DFT results

Q: What does r2SCAN give for Mg$_2$Ir$_5$SiB$_2$ (P4/mbm)?
A: The 5d orbital population per Ir atom (occupied states) is 8.1, the barycentre of the filled part of the Ir 5d band referenced to the Fermi energy is -3.70 eV, the 3p orbital population per Si atom (occupied states) is 2.9, the barycentre of the filled part of the Si 3p band referenced to the Fermi energy is -5.42 eV, the 2p orbital population per B atom (occupied states) is 2.7 and the barycentre of the filled part of the B 2p band referenced to the Fermi energy is -5.63 eV.

Q: What does r2SCAN give for Sr$_2$Ir$_3$AgSb$_4$ (P$\bar{4}$m2)?
A: The 5d orbital population per Ir atom (occupied states) is 8.3, the barycentre of the filled part of the Ir 5d band referenced to the Fermi energy is -2.62 eV, the 4d orbital population per Ag atom (occupied states) is 9.8, the barycentre of the filled part of the Ag 4d band referenced to the Fermi energy is -5.50 eV, the 5s orbital population per Sb atom (occupied states) is 1.6 and the barycentre of the filled part of the Sb 5s band referenced to the Fermi energy is -10.15 eV.

Task: estimate the r2SCAN result for SrPtZn2Ga (Imm2).
Answer: 4p orbital population per Ga atom (occupied states) 3.0 and barycentre of the filled part of the Ga 4p band referenced to the Fermi energy -2.67 eV

Q: What does r²SCAN+U give for Cs$_2$MnSiO$_4$ (Cmc2$_1$)?
A: The 5p orbital population per Cs atom (occupied states) is 5.9, the centre of gravity of the occupied Cs 5p states with respect to the top of the valence band is -8.08 eV, the 3d orbital population per Mn atom (occupied states) is 5.2, the centre of gravity of the occupied Mn 3d states with respect to the top of the valence band is -2.28 eV, the 3p orbital population per Si atom (occupied states) is 0.9 and the centre of gravity of the occupied Si 3p states with respect to the top of the valence band is -4.46 eV.

Q: What does r2SCAN give for BaPbAl4O8 (Imm2)?
A: The 3p orbital population per Al atom (occupied states) is 0.7, the centre of gravity of the occupied Al 3p states with respect to the top of the valence band is -3.53 eV, the 2p orbital population per O atom (occupied states) is 5.2 and the centre of gravity of the occupied O 2p states with respect to the top of the valence band is -2.37 eV.

Task: estimate the r²SCAN+rVV10 result for Tl$_5$SbSe$_6$ (C2/m).
Answer: 6s orbital population per Tl atom (occupied states) 1.6, barycentre of the filled part of the Tl 6s band referenced to the Fermi energy -5.34 eV, 6p orbital population per Tl atom (occupied states) 1.2, 5s orbital population per Sb atom (occupied states) 1.9, barycentre of the filled part of the Sb 5s band referenced to the Fermi energy -8.32 eV and 5p orbital population per Sb atom (occupied states) 2.4

Task: estimate the r2SCAN result for Lu$_3$Ga$_5$O$_{12}$ (Ia$\bar{3}$d).
Answer: 5d orbital population per Lu atom (occupied states) 1.1, centre of gravity of the occupied Lu 5d states with respect to the top of the valence band -2.62 eV, 4f orbital population per Lu atom (occupied states) 14, centre of gravity of the occupied Lu 4f states with respect to the top of the valence band -1.69 eV, 4s orbital population per Ga atom (occupied states) 0.5 and centre of gravity of the occupied Ga 4s states with respect to the top of the valence band -5.26 eV

Task: estimate the r²SCAN+rVV10 result for C$_{14}$H$_{15}$N$_3$OS$_2$ (P$\bar{1}$).
Answer: 2p orbital population per N atom (occupied states) 3.2, centre of gravity of the occupied N 2p states with respect to the top of the valence band -4.69 eV, 3p orbital population per S atom (occupied states) 4.1 and centre of gravity of the occupied S 3p states with respect to the top of the valence band -1.99 eV

Task: estimate the r2SCAN result for Hf$_2$NbRu$_3$ (P4/mmm).
Answer: 5d orbital population per Hf atom (occupied states) 2.9, barycentre of the filled part of the Hf 5d band referenced to the Fermi energy -3.42 eV, 4d orbital population per Nb atom (occupied states) 4.0, barycentre of the filled part of the Nb 4d band referenced to the Fermi energy -3.45 eV, 4d orbital population per Ru atom (occupied states) 7.3 and barycentre of the filled part of the Ru 4d band referenced to the Fermi energy -3.31 eV

Q: What does r²SCAN+rVV10 give for Y4SbTe3 (Pm-3m)?
A: The 4d orbital population per Y atom (occupied states) is 2.2, the 5s orbital population per Sb atom (occupied states) is 1.5, the barycentre of the filled part of the Sb 5s band referenced to the Fermi energy is -10.10 eV, the 5p orbital population per Sb atom (occupied states) is 3.9, the barycentre of the filled part of the Sb 5p band referenced to the Fermi energy is -3.12 eV and the 5s orbital population per Te atom (occupied states) is 1.6.

Task: estimate the r2SCAN result for NaEr(PO$_4$)F (C2/m).
Answer: 2p orbital population per F atom (occupied states) 5.6 and centre of gravity of the occupied F 2p states with respect to the top of the valence band -3.00 eV

Q: What does r²SCAN+U give for BaMgCoF$_6$ (C2/c)?
A: The 5p orbital population per Ba atom (occupied states) is 6.0, the centre of gravity of the occupied Ba 5p states with respect to the top of the valence band is -10.74 eV, the 3d orbital population per Co atom (occupied states) is 7.1, the centre of gravity of the occupied Co 3d states with respect to the top of the valence band is -2.12 eV, the 2p orbital population per F atom (occupied states) is 5.8 and the centre of gravity of the occupied F 2p states with respect to the top of the valence band is -3.76 eV.

Task: estimate the r²SCAN+rVV10 result for Rb$_2$LaYS$_4$ (P2/m).
Answer: 4p orbital population per Rb atom (occupied states) 6.0, centre of gravity of the occupied Rb 4p states with respect to the top of the valence band -9.95 eV, 5d orbital population per La atom (occupied states) 1.7, 4f orbital population per La atom (occupied states) 0.2, centre of gravity of the occupied La 4f states with respect to the top of the valence band -0.69 eV and 4d orbital population per Y atom (occupied states) 1.7

Task: estimate the r²SCAN+rVV10 result for ordered K$_{0.5}$Li$_{0.5}$SrI$_3$ (R3).
Answer: 3p orbital population per K atom (occupied states) 6.0, centre of gravity of the occupied K 3p states with respect to the top of the valence band -12.40 eV, 5p orbital population per I atom (occupied states) 5.7 and centre of gravity of the occupied I 5p states with respect to the top of the valence band -0.92 eV

Q: What does r2SCAN give for Ca$_4$PdGe$_3$ (Pmm2)?
A: The 4d orbital population per Pd atom (occupied states) is 9.5, the barycentre of the filled part of the Pd 4d band referenced to the Fermi energy is -3.34 eV, the 4s orbital population per Ge atom (occupied states) is 1.6, the barycentre of the filled part of the Ge 4s band referenced to the Fermi energy is -8.50 eV, the 4p orbital population per Ge atom (occupied states) is 3.6 and the barycentre of the filled part of the Ge 4p band referenced to the Fermi energy is -2.40 eV.

Q: What does r²SCAN+rVV10 give for K$_3$Ag$_3$As$_2$ (R$\bar{3}$m)?
A: The 3p orbital population per K atom (occupied states) is 6.0, the centre of gravity of the occupied K 3p states with respect to the top of the valence band is -14.41 eV, the 4d orbital population per Ag atom (occupied states) is 9.8, the centre of gravity of the occupied Ag 4d states with respect to the top of the valence band is -4.14 eV, the 4s orbital population per As atom (occupied states) is 1.8 and the centre of gravity of the occupied As 4s states with respect to the top of the valence band is -9.89 eV.

Q: What does r2SCAN give for YHf2Zn9 (R-3m)?
A: The 4d orbital population per Y atom (occupied states) is 2.9, the barycentre of the filled part of the Y 4d band referenced to the Fermi energy is -2.20 eV, the 5d orbital population per Hf atom (occupied states) is 3.6, the barycentre of the filled part of the Hf 5d band referenced to the Fermi energy is -1.77 eV, the 3d orbital population per Zn atom (occupied states) is 9.9 and the barycentre of the filled part of the Zn 3d band referenced to the Fermi energy is -7.56 eV.

Q: What does r2SCAN give for Ca$_3$Mg$_2$Ag$_3$ (P6$_3$/mcm)?
A: The 4d orbital population per Ag atom (occupied states) is 9.9 and the barycentre of the filled part of the Ag 4d band referenced to the Fermi energy is -5.17 eV.

Task: estimate the r2SCAN result for CoPt$_4$Cu$_5$ (P$\bar{1}$).
Answer: 3d orbital population per Co atom (occupied states) 7.5, barycentre of the filled part of the Co 3d band referenced to the Fermi energy -3.08 eV, 5d orbital population per Pt atom (occupied states) 9.2, barycentre of the filled part of the Pt 5d band referenced to the Fermi energy -3.27 eV, 3d orbital population per Cu atom (occupied states) 9.7 and barycentre of the filled part of the Cu 3d band referenced to the Fermi energy -2.49 eV

Task: estimate the r²SCAN+U result for Ca$_2$MnPuO$_6$ (R$\bar{3}$).
Answer: 2p orbital population per O atom (occupied states) 5.0 and centre of gravity of the occupied O 2p states with respect to the top of the valence band -3.03 eV

Q: What does r2SCAN give for Sc$_5$AuIn$_4$ (P4/mmm)?
A: The 3d orbital population per Sc atom (occupied states) is 1.9, the barycentre of the filled part of the Sc 3d band referenced to the Fermi energy is -1.67 eV, the 5d orbital population per Au atom (occupied states) is 9.6, the barycentre of the filled part of the Au 5d band referenced to the Fermi energy is -5.32 eV, the 5s orbital population per In atom (occupied states) is 1.2 and the barycentre of the filled part of the In 5s band referenced to the Fermi energy is -5.93 eV.

Task: estimate the r²SCAN+rVV10 result for HgCd$_2$SeS$_2$ (Cmc2$_1$).
Answer: 3p orbital population per S atom (occupied states) 5.2 and centre of gravity of the occupied S 3p states with respect to the top of the valence band -2.35 eV

Task: estimate the r²SCAN+rVV10 result for C14H10CoN6O4 (Cc).
Answer: 2p orbital population per N atom (occupied states) 3.2, centre of gravity of the occupied N 2p states with respect to the top of the valence band -5.93 eV, 1s orbital population per H atom (occupied states) 0.6 and centre of gravity of the occupied H 1s states with respect to the top of the valence band -6.76 eV

Q: What does r²SCAN+rVV10 give for Na$_2$TlLaBr$_6$ (R3)?
A: The 6s orbital population per Tl atom (occupied states) is 2.0, the centre of gravity of the occupied Tl 6s states with respect to the top of the valence band is -3.19 eV, the 6p orbital population per Tl atom (occupied states) is 0.8, the 5d orbital population per La atom (occupied states) is 1.6, the 4f orbital population per La atom (occupied states) is 0.2 and the centre of gravity of the occupied La 4f states with respect to the top of the valence band is -1.16 eV.

Q: What does r2SCAN give for Y$_2$ScHfN$_4$ (P2/m)?
A: The 4d orbital population per Y atom (occupied states) is 1.6, the barycentre of the filled part of the Y 4d band referenced to the Fermi energy is -3.91 eV, the 3d orbital population per Sc atom (occupied states) is 1.4, the barycentre of the filled part of the Sc 3d band referenced to the Fermi energy is -3.79 eV, the 5d orbital population per Hf atom (occupied states) is 2.1 and the barycentre of the filled part of the Hf 5d band referenced to the Fermi energy is -4.39 eV.

Task: estimate the r²SCAN+rVV10 result for Sr3GeP4 (Pnma).
Answer: 4s orbital population per Ge atom (occupied states) 1.3, centre of gravity of the occupied Ge 4s states with respect to the top of the valence band -9.61 eV, 4p orbital population per Ge atom (occupied states) 2.5, 3p orbital population per P atom (occupied states) 4.2 and centre of gravity of the occupied P 3p states with respect to the top of the valence band -2.12 eV

Q: What does r²SCAN+rVV10 give for BaAg$_2$AsTe$_4$ (I222)?
A: The 4d orbital population per Ag atom (occupied states) is 9.9, the barycentre of the filled part of the Ag 4d band referenced to the Fermi energy is -4.37 eV, the 5p orbital population per Ba atom (occupied states) is 6.0, the barycentre of the filled part of the Ba 5p band referenced to the Fermi energy is -13.69 eV, the 4s orbital population per As atom (occupied states) is 1.8 and the barycentre of the filled part of the As 4s band referenced to the Fermi energy is -11.54 eV.

Q: What does r2SCAN give for MgPtGe (F-43m)?
A: The 5d orbital population per Pt atom (occupied states) is 9.2, the barycentre of the filled part of the Pt 5d band referenced to the Fermi energy is -3.68 eV, the 4s orbital population per Ge atom (occupied states) is 1.6, the barycentre of the filled part of the Ge 4s band referenced to the Fermi energy is -8.70 eV, the 4p orbital population per Ge atom (occupied states) is 3.1 and the barycentre of the filled part of the Ge 4p band referenced to the Fermi energy is -3.38 eV.

Q: What does r2SCAN give for RbH$_4$Cl (Pmmn)?
A: The 4p orbital population per Rb atom (occupied states) is 6.0, the centre of gravity of the occupied Rb 4p states with respect to the top of the valence band is -8.75 eV, the 1s orbital population per H atom (occupied states) is 1.0, the centre of gravity of the occupied H 1s states with respect to the top of the valence band is -4.70 eV, the 3p orbital population per Cl atom (occupied states) is 5.8 and the centre of gravity of the occupied Cl 3p states with respect to the top of the valence band is -0.29 eV.

Task: estimate the r²SCAN+rVV10 result for SiC$_2$N$_6$H$_{12}$F$_6$ (C2/m).
Answer: 3p orbital population per Si atom (occupied states) 0.6, centre of gravity of the occupied Si 3p states with respect to the top of the valence band -5.99 eV, 2p orbital population per C atom (occupied states) 1.8, centre of gravity of the occupied C 2p states with respect to the top of the valence band -6.15 eV, 2p orbital population per N atom (occupied states) 4.2 and centre of gravity of the occupied N 2p states with respect to the top of the valence band -4.94 eV

Q: What does r2SCAN give for Ni$_2$VGa (P4/mmm)?
A: The 3d orbital population per Ni atom (occupied states) is 8.8, the barycentre of the filled part of the Ni 3d band referenced to the Fermi energy is -2.50 eV, the 3d orbital population per V atom (occupied states) is 3.9, the barycentre of the filled part of the V 3d band referenced to the Fermi energy is -2.14 eV, the 4s orbital population per Ga atom (occupied states) is 1.1 and the barycentre of the filled part of the Ga 4s band referenced to the Fermi energy is -7.88 eV.

Task: estimate the r2SCAN result for Ce$_2$ScB$_6$C$_3$ (P6/mmm).
Answer: 5d orbital population per Ce atom (occupied states) 2.0, barycentre of the filled part of the Ce 5d band referenced to the Fermi energy -4.03 eV, 4f orbital population per Ce atom (occupied states) 1.0, barycentre of the filled part of the Ce 4f band referenced to the Fermi energy -0.96 eV, 3d orbital population per Sc atom (occupied states) 1.7 and barycentre of the filled part of the Sc 3d band referenced to the Fermi energy -2.95 eV